Relaxed structures from a DFT study of P on C's site at the Si core of the Frank partial of vacancy type in SiC (P63mc)

They can include metastable forms and reference structures, such as a clean host or a free molecule. Learned potentials proposed many of the starting structures, and made any amorphous part.

The defect in the dipole's cell (C359PSi360, charge +1), relaxed in r2SCAN:
720
Lattice="15.9459 -19.0004 0.0069 16.0182 19.0004 0.1043 0 0 12.3107" pbc="T T T"
Si 19.473 -8.435 0.049
C 21.252 -8.999 0.052
C 14.197 -6.485 0.051
C 19.481 -6.547 0.073
Si 15.983 -5.928 0.069
Si 21.234 -5.868 0.075
C 16.032 -4.059 0.106
C 21.253 -4 0.096
C 10.711 -3.705 0.068
Si 17.794 -3.438 0.112
Si 12.551 -3.335 0.105
C 8.99 2.862 0.12
Si 21.24 3.999 0.148
C 10.689 5.599 0.117
Si 7.118 5.742 0.067
C 16.01 5.926 0.125
C 21.272 5.858 0.106
Si 12.458 6.366 0.12
Si 17.769 6.569 0.116
C 7.126 7.649 0.065
C 12.468 8.244 0.097
C 17.769 8.461 0.091
Si 10.659 8.667 0.087
Si 15.993 9.069 0.091
C 10.661 10.55 0.065
C 17.875 -1.565 0.152
C 12.694 -1.511 0.189
Si 10.983 -0.871 0.238
Si 16.133 -0.936 0.163
Si 21.354 -0.913 0.154
C 16.126 0.929 0.195
Si 14.389 1.548 0.21
Si 19.529 1.553 0.228
C 14.294 3.407 0.165
C 19.488 3.423 0.158
Si 10.735 3.74 0.156
Si 16.031 4.053 0.155
C 11.045 0.917 0.297
C 21.266 0.917 0.314
Si 9.226 1.023 0.4
Si 6.362 0.232 1.222
C 4.498 -0.356 1.344
C 8 -3.313 1.405
C 2.63 -2.902 1.443
Si 4.462 -2.304 1.416
Si 0.826 0.328 1.435
C 25.196 0.492 1.375
C 16.79 -16.748 1.468
C 18.62 -14.197 1.519
C 13.231 -14.03 1.499
Si 15.034 -13.479 1.513
Si 20.409 -13.517 1.548
C 15.041 -11.565 1.542
C 9.728 -11.088 1.517
Si 13.286 -10.814 1.535
C 7.945 -8.379 1.5
Si 11.514 -8.14 1.538
C 6.166 -5.67 1.475
Si 7.971 -5.219 1.461
Si 24.224 -1.108 1.543
C 6.351 2.285 1.479
Si 2.675 2.883 1.469
C 20.401 -11.588 1.574
Si 18.609 -10.994 1.562
C 18.598 -9.095 1.582
C 13.266 -8.926 1.554
C 23.922 -8.757 1.603
Si 16.83 -8.455 1.577
Si 22.116 -8.311 1.597
C 16.845 -6.567 1.605
C 22.116 -6.441 1.611
C 11.521 -6.261 1.556
Si 18.61 -5.937 1.615
Si 13.341 -5.829 1.592
Si 23.861 -5.72 1.602
C 18.647 -4.064 1.644
C 13.4 -3.981 1.64
C 23.84 -3.895 1.598
Si 20.394 -3.406 1.644
Si 9.819 -3.009 1.61
Si 25.494 -2.995 1.593
C 29.125 -2.993 1.589
C 30.931 -0.306 1.554
C 27.347 2.57 1.583
Si 29.191 3.043 1.583
Si 8.041 3.305 1.633
Si 23.866 3.814 1.579
C 8.029 5.214 1.619
C 23.927 5.657 1.588
Si 25.747 6.019 1.601
Si 9.777 6.09 1.648
Si 20.41 6.514 1.643
C 9.795 7.973 1.629
Si 7.98 8.365 1.607
C 15.125 8.415 1.635
C 20.417 8.395 1.621
Si 23.991 8.734 1.607
Si 13.33 8.926 1.632
Si 18.654 9.077 1.625
C 13.322 10.826 1.61
C 18.642 10.976 1.606
Si 11.511 11.273 1.606
Si 22.202 11.421 1.601
Si 16.86 11.626 1.604
C 11.497 13.185 1.594
C 16.843 13.55 1.583
Si 13.23 14.029 1.598
Si 18.642 14.172 1.575
Si 14.987 16.738 1.553
Si 15.184 -3.417 1.651
C 15.28 -1.554 1.7
C 20.49 -1.545 1.686
Si 13.552 -0.916 1.726
Si 18.729 -0.937 1.696
Si 27.061 0.656 1.666
Si 16.953 1.561 1.735
C 11.68 3.318 1.707
C 16.893 3.437 1.698
C 22.083 3.368 1.691
Si 13.41 3.985 1.699
Si 18.636 4.057 1.693
C 13.372 5.836 1.664
C 18.639 5.932 1.659
Si 15.125 6.53 1.659
C 9.952 -1.179 1.806
C 13.57 0.925 1.759
C 18.69 0.927 1.755
Si 11.83 1.504 1.81
Si 22.138 1.527 1.895
C 8.767 -0.069 2.048
C 7.284 -0.558 2.612
Si 7.183 -2.507 2.9
Si 3.579 0.307 2.918
Si 24.417 1.297 2.867
C 14.04 -16.685 3.004
Si 15.879 -16.091 3.013
C 15.913 -14.169 3.046
Si 12.379 -13.284 3.045
Si 8.847 -7.841 3.039
C 8.834 -5.944 3.018
Si 5.315 -4.945 3.006
C 5.347 -3.001 2.966
C 1.733 -0.325 2.959
C 3.59 2.238 2.999
Si 5.409 2.909 3.027
Si 17.715 -13.552 3.062
C 17.716 -11.635 3.093
C 12.382 -11.376 3.07
Si 15.943 -10.965 3.087
Si 21.264 -10.887 3.122
Si 10.635 -10.558 3.06
C 15.935 -9.072 3.109
C 21.251 -8.999 3.13
C 10.6 -8.67 3.07
Si 14.179 -8.362 3.101
Si 19.473 -8.435 3.127
Si 24.797 -8.051 3.141
C 14.197 -6.486 3.128
C 24.798 -6.178 3.138
Si 15.982 -5.928 3.147
Si 10.663 -5.567 3.095
Si 26.52 -5.288 3.136
C 10.711 -3.705 3.146
C 26.49 -3.352 3.127
Si 22.987 -3.32 3.138
Si 28.148 -2.357 3.106
C 23.155 -1.421 3.111
C 28.051 -0.251 3.074
Si 29.965 0.369 3.079
C 24.686 3.111 3.1
Si 26.524 3.365 3.132
C 5.383 4.87 3.08
C 26.595 5.27 3.14
Si 7.118 5.742 3.145
Si 23.068 6.341 3.139
C 7.125 7.649 3.143
C 23.074 8.213 3.145
C 10.661 10.55 3.146
C 21.304 10.852 3.143
C 15.978 10.973 3.148
Si 14.179 11.53 3.148
Si 19.539 11.587 3.141
C 14.156 13.469 3.134
C 19.529 13.508 3.118
Si 15.934 14.177 3.12
C 15.905 16.112 3.097
Si 17.735 16.748 3.085
C 19.481 -6.547 3.151
Si 21.234 -5.869 3.154
C 16.032 -4.059 3.184
C 21.252 -4.001 3.174
Si 17.794 -3.438 3.19
Si 12.551 -3.335 3.183
C 17.874 -1.565 3.231
Si 16.133 -0.936 3.242
Si 21.353 -0.914 3.231
C 8.991 2.862 3.198
C 14.294 3.407 3.242
C 19.487 3.423 3.236
Si 10.735 3.741 3.234
Si 21.239 3.999 3.226
Si 16.03 4.054 3.233
C 10.689 5.599 3.195
C 16.01 5.927 3.203
C 21.271 5.858 3.184
Si 12.457 6.366 3.198
Si 17.768 6.57 3.194
C 12.467 8.245 3.176
C 17.769 8.462 3.169
Si 10.658 8.669 3.166
Si 21.319 8.963 3.155
Si 15.992 9.07 3.169
C 12.694 -1.51 3.267
Si 10.983 -0.871 3.316
C 16.125 0.929 3.275
Si 14.389 1.548 3.289
Si 19.525 1.552 3.305
C 11.046 0.917 3.375
C 21.257 0.915 3.388
Si 9.226 1.023 3.478
Si 6.361 0.232 4.3
C 4.498 -0.357 4.422
C 25.252 0.466 4.426
C 16.782 -16.752 4.545
Si 7.972 -5.219 4.538
C 8 -3.313 4.483
C 2.629 -2.902 4.521
Si 4.461 -2.305 4.494
Si 0.795 0.326 4.502
Si 2.668 2.88 4.545
C 18.617 -14.2 4.596
C 13.23 -14.031 4.577
Si 15.031 -13.482 4.59
Si 20.407 -13.519 4.625
C 15.04 -11.567 4.62
C 9.727 -11.085 4.596
Si 18.607 -10.996 4.639
Si 13.286 -10.815 4.613
C 13.266 -8.926 4.632
C 7.945 -8.378 4.578
Si 11.514 -8.14 4.615
C 11.521 -6.26 4.634
C 6.166 -5.67 4.553
C 29.109 -2.939 4.643
Si 24.227 -1.105 4.618
C 30.892 -0.306 4.612
Si 27.18 0.541 4.585
C 6.351 2.284 4.557
C 27.358 2.534 4.643
Si 14.973 16.752 4.631
C 20.4 -11.59 4.652
C 18.598 -9.096 4.659
C 23.923 -8.753 4.679
Si 16.83 -8.455 4.655
Si 22.117 -8.31 4.674
C 16.844 -6.567 4.682
C 22.118 -6.44 4.689
Si 18.609 -5.937 4.693
Si 13.341 -5.829 4.67
Si 23.864 -5.717 4.679
C 18.646 -4.064 4.722
C 13.4 -3.981 4.717
C 23.844 -3.895 4.675
Si 15.184 -3.417 4.729
Si 20.395 -3.406 4.722
Si 9.82 -3.009 4.688
Si 25.495 -2.983 4.671
Si 29.183 3.037 4.654
Si 8.041 3.305 4.711
Si 23.864 3.818 4.657
C 8.029 5.214 4.697
C 23.926 5.661 4.667
C 13.372 5.836 4.742
C 18.638 5.932 4.737
Si 25.745 6.023 4.681
Si 9.776 6.09 4.726
Si 15.125 6.531 4.737
Si 20.409 6.515 4.721
C 9.795 7.974 4.707
Si 7.98 8.368 4.684
C 15.123 8.417 4.713
C 20.416 8.396 4.699
Si 23.991 8.735 4.685
Si 13.328 8.929 4.71
Si 18.654 9.078 4.703
C 13.319 10.83 4.688
C 18.642 10.976 4.684
Si 11.51 11.285 4.681
Si 22.202 11.421 4.679
Si 16.86 11.628 4.682
C 11.496 13.204 4.668
C 16.844 13.552 4.661
Si 13.217 14.073 4.66
Si 18.642 14.172 4.653
C 15.28 -1.554 4.778
C 20.491 -1.545 4.764
Si 13.552 -0.916 4.804
Si 18.73 -0.938 4.775
C 13.57 0.925 4.838
C 18.691 0.927 4.835
Si 16.954 1.561 4.814
C 11.681 3.318 4.785
C 16.893 3.437 4.776
C 22.084 3.367 4.768
Si 13.411 3.985 4.776
Si 18.636 4.057 4.77
C 9.952 -1.179 4.884
Si 11.83 1.504 4.888
Si 22.155 1.522 4.954
C 8.768 -0.069 5.125
C 7.285 -0.558 5.689
Si 24.468 1.284 5.904
C 5.348 -3.001 6.043
Si 7.183 -2.507 5.977
C 1.719 -0.325 6.029
Si 3.571 0.306 5.992
C 14.037 -16.689 6.08
Si 15.874 -16.094 6.089
C 15.911 -14.171 6.123
Si 17.713 -13.554 6.139
Si 12.378 -13.287 6.12
C 12.381 -11.377 6.147
Si 10.635 -10.556 6.137
C 10.601 -8.669 6.148
Si 8.847 -7.841 6.117
C 8.834 -5.943 6.095
Si 5.315 -4.945 6.084
C 28.058 -0.268 6.114
Si 29.961 0.359 6.148
C 3.587 2.237 6.075
Si 5.407 2.908 6.104
C 17.716 -11.636 6.171
Si 15.942 -10.966 6.164
Si 21.263 -10.888 6.199
C 15.935 -9.072 6.186
C 21.251 -8.999 6.207
Si 14.179 -8.362 6.178
Si 19.473 -8.436 6.204
Si 24.797 -8.049 6.218
C 14.197 -6.486 6.206
C 19.481 -6.548 6.228
C 24.8 -6.176 6.216
Si 15.982 -5.928 6.225
Si 21.235 -5.869 6.231
Si 10.663 -5.567 6.173
Si 26.52 -5.279 6.212
C 10.711 -3.705 6.223
Si 22.989 -3.321 6.214
C 26.493 -3.345 6.205
Si 28.155 -2.342 6.177
C 23.155 -1.423 6.187
C 24.687 3.103 6.17
Si 26.532 3.342 6.187
C 5.382 4.87 6.157
C 26.595 5.26 6.212
Si 7.118 5.742 6.222
Si 23.066 6.345 6.215
C 7.125 7.65 6.22
C 23.073 8.216 6.222
C 17.768 8.463 6.247
Si 10.658 8.671 6.243
Si 21.318 8.963 6.233
Si 15.991 9.073 6.247
C 10.662 10.554 6.221
C 21.304 10.852 6.22
C 15.974 10.977 6.224
Si 14.175 11.541 6.22
Si 19.539 11.588 6.218
C 14.148 13.487 6.2
C 19.53 13.508 6.196
Si 15.93 14.183 6.195
C 15.902 16.116 6.172
Si 17.73 16.75 6.16
C 16.032 -4.059 6.262
C 21.253 -4.001 6.251
Si 17.794 -3.438 6.268
Si 12.551 -3.335 6.261
C 17.875 -1.565 6.309
C 12.694 -1.511 6.345
Si 16.133 -0.936 6.32
Si 21.357 -0.914 6.308
C 8.991 2.861 6.276
C 14.294 3.407 6.32
C 19.488 3.423 6.313
Si 10.735 3.74 6.311
Si 21.238 4 6.301
Si 16.031 4.054 6.311
C 10.689 5.599 6.273
C 16.01 5.927 6.28
C 21.271 5.859 6.261
Si 12.457 6.367 6.276
Si 17.768 6.571 6.272
C 12.466 8.245 6.253
Si 10.983 -0.871 6.394
C 16.126 0.929 6.353
Si 14.39 1.548 6.367
Si 19.535 1.553 6.38
C 11.046 0.917 6.453
C 21.276 0.918 6.459
Si 9.226 1.023 6.556
Si 6.361 0.232 7.375
C 4.498 -0.356 7.495
C 25.249 0.467 7.489
C 16.782 -16.752 7.622
C 6.166 -5.67 7.63
Si 7.972 -5.219 7.616
C 8 -3.314 7.561
C 2.629 -2.903 7.596
Si 4.461 -2.305 7.57
Si 0.795 0.326 7.575
Si 27.178 0.542 7.599
C 6.351 2.284 7.633
Si 2.668 2.88 7.622
C 18.617 -14.2 7.674
C 13.23 -14.031 7.654
Si 15.031 -13.482 7.666
Si 20.407 -13.519 7.702
C 15.04 -11.567 7.697
C 20.4 -11.59 7.729
C 9.727 -11.084 7.671
Si 18.607 -10.996 7.716
Si 13.286 -10.815 7.69
C 18.598 -9.097 7.736
C 13.266 -8.926 7.71
Si 16.83 -8.455 7.732
C 7.945 -8.378 7.655
Si 11.514 -8.14 7.693
C 11.521 -6.26 7.712
Si 13.341 -5.829 7.747
Si 25.495 -2.984 7.746
C 29.109 -2.939 7.721
Si 24.228 -1.107 7.691
C 30.892 -0.306 7.689
C 27.358 2.534 7.71
Si 29.184 3.037 7.724
Si 23.863 3.821 7.725
C 23.926 5.663 7.74
C 11.496 13.204 7.743
C 16.844 13.552 7.735
Si 13.218 14.073 7.733
Si 18.642 14.172 7.729
Si 14.973 16.752 7.708
C 23.923 -8.753 7.756
Si 22.117 -8.31 7.751
C 16.845 -6.567 7.76
C 22.118 -6.44 7.766
Si 18.61 -5.937 7.77
Si 23.864 -5.718 7.755
C 18.647 -4.064 7.799
C 13.4 -3.981 7.795
C 23.844 -3.896 7.752
Si 15.184 -3.417 7.807
Si 20.395 -3.406 7.798
Si 9.819 -3.009 7.765
C 20.493 -1.543 7.841
Si 8.041 3.305 7.788
C 22.082 3.371 7.843
Si 18.637 4.056 7.848
C 8.029 5.214 7.774
C 13.372 5.836 7.819
C 18.639 5.932 7.814
Si 25.745 6.024 7.751
Si 9.776 6.09 7.802
Si 15.125 6.531 7.815
Si 20.41 6.514 7.798
C 9.795 7.974 7.783
Si 7.98 8.367 7.761
C 15.123 8.417 7.79
C 20.416 8.396 7.776
Si 23.99 8.736 7.762
Si 13.328 8.929 7.786
Si 18.654 9.078 7.78
C 13.318 10.829 7.761
C 18.642 10.976 7.761
Si 11.51 11.285 7.756
Si 22.202 11.421 7.756
Si 16.86 11.628 7.758
C 15.28 -1.554 7.856
Si 13.552 -0.916 7.882
Si 18.732 -0.937 7.852
C 13.57 0.925 7.915
C 18.699 0.928 7.911
Si 16.959 1.561 7.89
C 11.681 3.318 7.862
C 16.895 3.437 7.853
Si 13.411 3.985 7.854
C 9.952 -1.179 7.962
Si 11.83 1.504 7.966
Si 22.151 1.528 8.033
C 8.767 -0.069 8.203
C 7.284 -0.558 8.766
Si 24.434 1.303 8.942
C 5.347 -3.001 9.12
Si 7.183 -2.507 9.055
C 1.734 -0.325 9.098
Si 3.579 0.307 9.066
C 14.04 -16.685 9.155
Si 15.879 -16.091 9.165
C 15.913 -14.169 9.201
Si 17.715 -13.552 9.216
Si 12.38 -13.284 9.196
C 17.716 -11.635 9.248
C 12.383 -11.375 9.225
Si 15.943 -10.965 9.241
Si 10.635 -10.558 9.214
C 10.6 -8.67 9.226
Si 8.847 -7.841 9.194
C 8.834 -5.944 9.173
Si 5.315 -4.945 9.161
Si 28.148 -2.358 9.249
C 28.048 -0.25 9.152
Si 29.965 0.37 9.216
C 3.59 2.238 9.152
Si 5.409 2.908 9.18
C 24.686 3.112 9.237
Si 26.524 3.37 9.241
C 5.383 4.87 9.234
C 15.905 16.112 9.247
Si 17.735 16.748 9.235
Si 21.264 -10.887 9.276
C 15.935 -9.072 9.264
C 21.251 -8.999 9.285
Si 14.179 -8.362 9.256
Si 19.473 -8.435 9.282
Si 24.797 -8.052 9.296
C 14.197 -6.486 9.284
C 19.481 -6.547 9.305
C 24.798 -6.178 9.294
Si 15.983 -5.928 9.302
Si 21.234 -5.869 9.308
Si 10.663 -5.567 9.25
Si 26.52 -5.289 9.289
C 16.032 -4.059 9.34
C 21.252 -4.002 9.328
C 10.711 -3.705 9.301
Si 17.795 -3.438 9.345
C 26.49 -3.352 9.284
Si 12.551 -3.335 9.338
Si 22.987 -3.323 9.288
C 23.155 -1.429 9.263
C 26.595 5.272 9.283
C 10.689 5.599 9.35
Si 7.118 5.742 9.299
C 21.272 5.858 9.34
Si 23.068 6.342 9.292
Si 17.769 6.57 9.349
C 7.125 7.649 9.297
C 12.467 8.245 9.33
C 23.074 8.214 9.3
C 17.769 8.461 9.324
Si 10.658 8.669 9.319
Si 21.319 8.963 9.311
Si 15.993 9.07 9.324
C 10.661 10.55 9.296
C 21.304 10.852 9.298
C 15.978 10.973 9.301
Si 14.179 11.53 9.292
Si 19.539 11.587 9.296
C 14.156 13.469 9.266
C 19.529 13.508 9.273
Si 15.934 14.177 9.269
C 17.875 -1.565 9.386
C 12.694 -1.511 9.422
Si 16.134 -0.936 9.397
Si 21.359 -0.915 9.386
C 16.127 0.929 9.429
Si 14.39 1.548 9.443
C 8.991 2.862 9.353
C 14.294 3.407 9.398
C 19.49 3.423 9.391
Si 10.735 3.741 9.388
Si 21.241 3.999 9.38
Si 16.031 4.054 9.388
C 16.01 5.926 9.357
Si 12.457 6.366 9.353
Si 10.983 -0.871 9.471
C 11.045 0.917 9.53
C 21.282 0.918 9.543
Si 19.539 1.553 9.46
Si 9.226 1.023 9.633
Si 6.362 0.232 10.454
C 25.18 0.496 10.535
Si 27.057 0.657 10.512
C 8 -3.313 10.638
Si 4.462 -2.305 10.648
C 4.498 -0.356 10.574
Si 0.827 0.327 10.64
C 16.79 -16.748 10.698
C 13.231 -14.031 10.732
Si 15.033 -13.479 10.743
C 7.945 -8.379 10.733
C 6.166 -5.67 10.708
Si 7.971 -5.219 10.694
C 2.63 -2.902 10.674
C 30.934 -0.306 10.747
C 6.351 2.285 10.711
Si 2.675 2.883 10.699
C 18.62 -14.197 10.751
Si 20.409 -13.517 10.78
C 15.041 -11.565 10.775
C 20.401 -11.589 10.807
C 9.728 -11.087 10.75
Si 18.609 -10.994 10.794
Si 13.286 -10.814 10.768
C 18.598 -9.095 10.814
C 13.266 -8.925 10.788
C 23.922 -8.757 10.832
Si 16.83 -8.455 10.81
Si 22.117 -8.311 10.829
Si 11.514 -8.14 10.771
C 16.845 -6.567 10.838
C 22.117 -6.441 10.844
C 11.521 -6.261 10.789
Si 18.61 -5.937 10.848
Si 13.341 -5.829 10.825
Si 23.862 -5.72 10.833
C 23.842 -3.895 10.831
Si 9.819 -3.009 10.843
Si 25.496 -2.994 10.824
C 29.125 -2.993 10.779
Si 24.221 -1.109 10.766
C 27.347 2.567 10.769
Si 29.189 3.042 10.795
Si 23.867 3.815 10.805
C 23.928 5.658 10.819
Si 25.747 6.021 10.831
Si 7.98 8.365 10.838
Si 23.991 8.734 10.84
C 13.322 10.826 10.839
C 18.642 10.976 10.839
Si 11.511 11.272 10.831
Si 22.202 11.421 10.834
Si 16.86 11.625 10.836
C 11.497 13.185 10.818
C 16.843 13.55 10.814
Si 13.23 14.029 10.796
Si 18.641 14.171 10.807
Si 14.987 16.738 10.786
C 18.647 -4.064 10.877
C 13.4 -3.981 10.873
Si 15.184 -3.417 10.884
Si 20.395 -3.405 10.876
C 15.28 -1.554 10.933
C 20.492 -1.543 10.918
Si 18.731 -0.938 10.929
Si 8.041 3.305 10.866
C 11.68 3.318 10.94
C 16.895 3.437 10.931
C 22.086 3.367 10.924
Si 13.411 3.985 10.931
Si 18.637 4.056 10.925
C 8.029 5.214 10.851
C 13.372 5.836 10.897
C 18.639 5.932 10.892
Si 9.777 6.09 10.88
Si 15.125 6.53 10.892
Si 20.411 6.514 10.876
C 9.795 7.973 10.861
C 15.125 8.415 10.868
C 20.417 8.395 10.854
Si 13.33 8.926 10.864
Si 18.654 9.077 10.858
C 9.952 -1.179 11.039
Si 13.552 -0.916 10.959
C 13.57 0.925 10.992
C 18.696 0.927 10.987
Si 11.83 1.504 11.043
Si 16.957 1.561 10.967
Si 22.15 1.526 11.13
C 8.767 -0.069 11.281
C 7.284 -0.558 11.844
Si 7.183 -2.507 12.133
Si 3.579 0.308 12.147
Si 24.442 1.297 12.065
C 14.063 -16.66 12.235
Si 15.901 -16.069 12.244
Si 5.314 -4.945 12.239
C 5.347 -3.001 12.199
C 1.729 -0.324 12.184
C 3.591 2.239 12.231
C 15.92 -14.158 12.278
Si 17.721 -13.546 12.294
Si 12.38 -13.286 12.275
C 17.719 -11.632 12.326
C 12.382 -11.377 12.303
Si 15.943 -10.965 12.319
Si 10.635 -10.558 12.292
C 15.936 -9.071 12.342
C 10.6 -8.67 12.303
Si 14.179 -8.362 12.334
Si 8.847 -7.842 12.272
C 8.833 -5.944 12.251
Si 10.663 -5.567 12.328
Si 28.167 -2.623 12.34
C 23.157 -1.416 12.343
P 28.013 -0.325 12.261
Si 30.168 0.426 12.304
Si 5.41 2.909 12.259
C 24.688 3.108 12.325
Si 26.523 3.352 12.341
C 5.384 4.871 12.312
C 15.908 16.109 12.328
Si 17.738 16.749 12.315
Si 21.264 -10.887 12.355
Si 24.793 -8.061 12.374
C 24.79 -6.192 12.372
Si 26.508 -5.335 12.368
C 26.47 -3.427 12.362
Si 22.987 -3.318 12.369
C 26.597 5.261 12.367
Si 23.068 6.34 12.371
C 23.075 8.212 12.378
Si 21.319 8.962 12.388
C 21.304 10.851 12.376
C 15.978 10.972 12.38
Si 14.178 11.529 12.375
Si 19.539 11.587 12.374
C 14.151 13.471 12.355
C 19.529 13.508 12.351
Si 15.933 14.174 12.35
